Computed values

At the r2SCAN+rVV10 level, an adsorbed Ni monomer on ML 1T-PtSe2 (remark: this method missed its lab check on barriers) shows an adatom migration barrier for hopping in the most favorable direction of 0.423 eV.
According to RPBE on r2SCAN geometries, one impact of a neutral 50 eV Ar atom on fluorinated (-111) surface of monoclinic HfO2, carrying 18.3 F per nm², after 4.6 exchanges per nm², each of an O for 2 F (incident along the normal, on a line that passes 0.85 Å from F 2.1 Å below the top and 1.61 Å from Hf 2.9 Å below the top, slab at 0 K, at the moment of the greatest force on the projectile) (remark: not checked against measurements; one trajectory, not a mean) has an E_pot relative to the resting slab plus the isolated projectile of 13.10 eV.
At the r2SCAN level, Si-site Mn at the coincidence heterointerface of CoSi2(111) (Si termination) with Ru(0001) (one solute atom per 0.86 nm², matched at 7:13 surface cells, rotated by 5.2°, Ru strained by 2% and 2%) (remark: not checked against measurements; an idealized interface, with no sites tried inside the Ru; the conductor would break within itself first) shows a ΔE_seg (substitutional in bulk CoSi2 → Ru fracture surface, negative means binding) of 1.25 eV.
At the r2SCAN+rVV10 level, the reaction O-H* + InMe3 → O-InMe2* + CH4 (first ligand exchange) on β-Si3N4(0001) with 6.0 OH and 6.0 NH per nm² (1.50 nm² cell) (remark: charges from the smooth valence density) shows a Bader charge Q_B (reacting O, TS) of -1.50 e, a Bader charge Q_B (reacting H, TS) of 0.53 e, a Bader charge Q_B (reacting In, TS) of 1.29 e and a Bader charge Q_B (reacting C, TS) of -0.44 e.
According to r2SCAN, an O atom (bonded to 2 In and 1 Zn; 3.66 Å from the defect) at interstitial H (charge +1; as a hydroxyl; nearest metals Zn at 2.4 Å, Zn at 2.4 Å, In at 2.6 Å, Ga at 2.7 Å and In at 2.9 Å) in a-In–Ga–Zn–O with cation ratio In:Ga:Zn = 5:1:6 (remark: such values missed their lab check; a learned potential made the glass) has a ¹⁷O NMR quadrupolar coupling parameter C_Q of 4.30 MHz and a quadrupolar asymmetry parameter η_Q of 0.47.
According to HISS, zirconium at the yttrium position in bixbyite yttrium oxide (on the Y site with 6 O neighbours at a mean 2.28 Å, net spin 1 μB at charge 0 and 0 μB at charge -1, in a metastable form at charge 0) (remark: the host also self-traps holes; such values missed their lab check) has an emission linewidth at 0 K for hole capture by the -1 charge state of 0.50 eV.
According to LDA on r2SCAN+rVV10 geometries, a polar o-phase (Pca21) Hf0.5Zr0.5O2 (111) layer between two grounded Ir (111) contacts (6 cation planes thick, ordered alloy, fcc Ir strained to fit the film, abrupt single-domain model, polarization counted from cubic fluorite, with 1 O removed for each outermost cation at its top interface, polarized toward the top interface) (remark: not checked against measurements; includes any change in the interface's reconstruction) has an uncorrected ΔE_red (stoichiometric → reduced interface, vs. O2 at 0 K) of 3.97 eV per O removed.
According to HSE06, unsaturated Si bond on an Si atom bonded to one Ge, one O and one Si near the interface of HfO2/SiO2 on Si0.75Ge0.25(001) with the in-plane lattice constant of Si (0.6 Å into the Si0.75Ge0.25 from interface 1, the upper (001) face of Si0.75Ge0.25 against SiO2, total charge 0, reaction: Si-F → bare Si + F in a nearby bond) (remark: one path at one site in one model; more than one step, with one saddle converged; a lower spin state wasn't relaxed; not checked against measurements) has a forward activation energy of 3.02 eV and an activation energy of the reverse reaction of 0.71 eV.